Computed values

Crystal  Space group  Theory  Result
HfSrLi2F8  I-4  HSE06 hybrid DFT  calculated lowest direct bandgap 9.52 eV; calculated Eg^SOC 9.44 eV; calculated spin-orbit-corrected direct band-gap energy 9.51 eV
Pt6Mg5Sc  Cmmm  r2SCAN meta-GGA  K0 139 GPa
Nb5GaGe2  I4/mcm  r2SCAN meta-GGA  electronic density of states at the Fermi level N(EF) 0.61 per eV per atom
agricolaite (K4UO11C3)  -  r2SCAN meta-GGA  minimum C–O interatomic distance 1.25 Å; minimum U–O interatomic distance 1.82 Å; minimum K–O interatomic distance 2.67 Å
Bi2BaNa4  R-3m  r²SCAN+rVV10  E above hull 13 meV atom⁻¹; energy of cohesion 2.38 eV/atom; crystal density 4.71 g/cm^3; SOC-corrected formation energy -0.672 eV/atom
NpCrCl6  C2/m  r²SCAN+U+rVV10  number of 3d electrons per chromium atom in filled states 4.4; centroid of the occupied Cr 3d PDOS (E_VBM = 0) -3.80 eV; number of 6d electrons per neptunium atom in filled states 1.7; number of 5f electrons per neptunium atom in filled states 4.2; centroid of the occupied Np 5f PDOS (E_VBM = 0) -0.52 eV; number of 3p electrons per chlorine atom in filled states 5.4
Zr2NpSr3N6  C2/m  r2SCAN meta-GGA  DOS at the Fermi level (SOC included) 0.11 per eV per atom
Sc5Rh2Pt  I4/mcm  r2SCAN meta-GGA  hyperbolic bandwidth 0.00 eV; average interband ε₂ between 800 and 2500 nm 41